At the rev-vdW-DF2//r²SCAN+rVV10 level, iPrOH adsorbed on amorphous SiO2 with 4.1 OH per nm² (not dissociated, surface concentration 0.69E14 cm-2) (remark: the same calculation in r2SCAN+rVV10 missed its lab check; one small patch, and a learned potential made the glass; the surface is metastable, as it has a lower form) shows an E_slab+ads − E_slab − E_ads,free of -1.05 eV. At the r²SCAN+rVV10 level, Ga single atom on pristine 1T-phase PtS2 monolayer, free-standing (remark: not checked against measurements; a trap on the path costs more to leave) shows an activation energy for penetration of the sheet from the site where it lands of 2.40 eV. According to r²SCAN+rVV10, an unsupported 8-cation-layer Hf0.5Zr0.5O2 (112) slab cleaved from the tetragonal P42/nmc phase (Miller indices referred to a 3.6 × 3.6 × 5.2 Å cell, alternating Hf and Zr planes, 2 H2O adsorbed per 37 Å² cell on each surface) (remark: not checked against measurements) has a ΔE_bulk of the parent phase relative to the m-phase (P21/c) of 94.9 meV per cation. According to harmonic transition-state theory on RPBE//rev-vdW-DF2, CH3CCH* → CH2CCH* + H* on Rh(211) has a log10 k_fwd (s⁻¹) at 200 °C of 6.7, a log10 k_fwd (s⁻¹) at 300 °C of 7.7, a log10 k_fwd (s⁻¹) at 400 °C of 8.4, a log10 of the backward rate constant in site⁻¹ s⁻¹ at 300 °C and unit coverages of 7.6 and a log10 of the reactive sticking coefficient at 300 °C of 0.0.